1. Mo (Im-3m), [001]-oriented step edge on the (110) face, unreconstructed, one layer high, from the vicinal (320) surface with terraces 11.1 Å wide, mean over the Mo atoms with 10 neighbours within 3.25 Å: DFT (PBEsol) outward relaxation perpendicular to the vicinal surface relative to the bulk-terminated position -0.09 angstrom, average relative bond-length change Δd/d_bulk -1.3 %, εd − EF (occupied states only) -2.36 eV
2. Pt cluster with 3 atoms on H-covered Si(111), at one H per top Si atom, lowest form found, including any reaction with the surface: DFT (PBEsol) (remark: the same calculation in r2SCAN+rVV10 missed its lab check; it reacts with the surface, and a lower structure may well be missing; the program warned about an electronic state) binding energy per atom relative to free atoms (positive = bound) 5.52 eV
3. chlorinated monoclinic HfO2(-111) surface with 2.3 terminal and 6.9 bridging Cl atoms per nm², bis(cyclopentadienyl)ruthenium adsorbed, 1.31 nm² cell, gas at 10 Pa: transition-state theory on rev-vdW-DF2//r2SCAN+rVV10 (remark: not checked against measurements; includes the strain of a crowded layer) log10(equilibrium coverage) of the molecularly adsorbed species at 250 °C, as a fraction of sites and with reactions neglected -8.6
4. amorphous In-Ga-Zn oxide (In:Ga:Zn = 1:4:1), In atom (bonded to 5 O; 3.11 Å from the defect) at an O vacancy holding two H (charge +2; as one H on metal and a hydroxyl; the missing O was bonded to 3 Ga; nearest metals Ga at 1.8 Å, Ga at 2.4 Å, Ga at 2.8 Å, Ga at 2.9 Å and Ga at 3.1 Å): LAK on r2SCAN geometries (remark: such values missed their lab check, which had only other elements; a learned potential made the glass) ¹¹⁵In nuclear quadrupole coupling constant (C_Q) 375 MHz
5. hydroxylated rutile SnO2(110), with 4.7 terminal OH and 4.7 bridging OH per nm², band of the bend of OH bonded to Sn (6 modes per cell), 1.3 nm² cell: r2SCAN+rVV10 (remark: such values missed their lab check in r2SCAN+rVV10) harmonic vibrational frequency of the band's lowest mode 922 cm-1, position of the band's highest-lying mode in the harmonic approximation 938 cm-1
6. rutile-type TiO2, (001) film at -2% biaxial strain, space group P42/mnm, the ideal rutile cell's axes a ≤ b: DFT-LDA (remark: not checked against measurements) cell parameter a 4.460 angstrom, cell parameter along the b axis 4.460 angstrom, cell parameter along the c axis 2.961 angstrom, V per formula unit 29.46 Å³
7. isolated neutral Ca–Ti atom pair, lowest electronic state found, spin-unrestricted: scalar-relativistic r2SCAN number of spin-up minus spin-down electrons with the atoms 2 Å apart 4
8. isolated neutral Mg–Sc atom pair, lowest electronic state found, spin-unrestricted: scalar-relativistic LDA (remark: unlike r2SCAN's) number of spin-up minus spin-down electrons with the atoms 0.9 Å apart 1, number of spin-up minus spin-down electrons with the atoms 1.5 Å apart 1, number of spin-up minus spin-down electrons with the atoms 1.6 Å apart 1, number of spin-up minus spin-down electrons with the atoms 1.8 Å apart 3, number of spin-up minus spin-down electrons with the atoms 2 Å apart 3
9. Mn substituting for Cu at the (211) twin boundary in θ-CuAl2, 2.71 solute atoms per nm²: LDA + Landauer transport (remark: the same calculation in r2SCAN missed its lab check on pure metals' clean boundaries; may include another fault beside the boundary; what a magnetic solute adds depends strongly on the functional; the functionals differ on the solute's moment; may not be converged) impurity-induced excess boundary resistance (resistance × area) 0.248 fΩ m², resistance-area product 1.10 fΩ m², average electron reflection coefficient 52.4 %, Landauer conductance per unit area 0.4770 ×10¹⁵ S/m²
10. O interstitial in amorphous In-Ga-Zn-O (In:Ga:Zn = 2:1:2), at a site where it rests at charge 0 as a peroxide ion, with O bonded to Ga at 1.93 Å, In at 2.32 Å, In at 2.50 Å, and O bonded to Ga at 1.99 Å, Zn at 2.05 Å, Fermi level at the conduction band minimum, against ½O2: HSE06 hybrid DFT (remark: a learned potential made the glass; not checked against measurements, and a related check on crystals missed; one site in one model; includes a lasting rearrangement of the glass) E_form, charge state -2 -0.43 eV
11. gas-phase reaction MoO2Br2 + Si(OH)(CH3)(OSiH3)2 → MoO(OSi(CH3)(OSiH3)2)(OH)Br2, second reactant: a molecular model of a silanol beside a methyl; surface modeled: a low-k organosilicate: transition-state theory with Eckart tunneling on PBE0-D3(BJ)//ωB97X-D3(BJ) (remark: not checked against measurements) log10(k∞/cm³ molecule⁻¹ s⁻¹) at 100 °C -24.4, log10(k∞/cm³ molecule⁻¹ s⁻¹) at 200 °C -23.1, log10(k∞/cm³ molecule⁻¹ s⁻¹) at 300 °C -22.1, log10(k∞/cm³ molecule⁻¹ s⁻¹) at 400 °C -21.4
12. V_O with 2 added F near the a-Al2O3/a-InGaZnO4 interface, 5.1 Å into the amorphous Al2O3 from interface 1: HSE06 hybrid DFT (remark: one site in one model; a nearby site is lower; a lower state of another sort isn't counted; a lower structure may be missing; not checked against measurements) E_bind (>0 if bound) with respect to 2 separate F_i at 4.2 Å inside a-Al2O3, EF at the a-InGaZnO4 valence-band maximum 2.61 eV, E_bind (>0 if bound) with respect to 2 separate F_i at 4.2 Å inside a-Al2O3, EF at the a-InGaZnO4 mid-gap 2.61 eV, EB (bound if positive) relative to 2 separate interstitial F atoms at 4.2 Å in a-Al2O3, for EF = E_CBM(a-InGaZnO4) 2.61 eV
13. clean TiN(100) surface, etch step NF3(g) → 2 F (each on 1 Ti) + NF (on 2 Ti) (NF3 breaking its N-F bond), 1.16 nm² cell: rev-vdW-DF2//r2SCAN+rVV10 (remark: not checked against measurements) adsorption energy before reaction (negative if bound) -0.39 eV, reaction energy relative to the separated reactants -6.71 eV
14. zinc blende GaN with Sc on 33.3% of the cation sites, stress-free, one quasi-random Ga32Sc16N48 cell: HSE06 on r2SCAN+rVV10 geometries (remark: this method missed its lab check) calculated band gap (counting any defect levels) 3.8 eV
15. *BH2OC(CF3)(CHC(CF3)(O)) dissociation to *hfac + *BH2 on Rh(211), hfac: hexafluoroacetylacetonate: harmonic transition-state theory on r2SCAN+rVV10//rev-vdW-DF2 (remark: the same calculation in rev-vdW-DF2 missed its lab check on barriers; the slab's lower magnetic state isn't used) log10 of the forward rate constant in s⁻¹ at 200 °C -1.4, log10 of the forward rate constant in s⁻¹ at 300 °C 1.1, log10 of the forward rate constant in s⁻¹ at 400 °C 2.9, log10 of the reverse rate coefficient in s⁻¹ per surface site at 300 °C, for unit coverages of the reacting species 1.1, log10 γ at 300 °C, γ = reaction probability per gas-surface collision 0.0
16. first transition structure for hydrolytic Si–N bond scission aided by H3PO4 in Si(NHSiH3)3-NH2 (a molecular model of silicon nitride) in aqueous medium, 3 further explicit waters, etchant at 1 mol/L, associative path; at this point: Si-O forms: B3LYP-D4/C-PCM d(Si–N) for the bond to the leaving group 1.884 angstrom, imaginary frequency (absolute value) 41 cm-1, bond-forming Si–O distance 2.756 angstrom, bond angle between the attacking and departing groups 178 degrees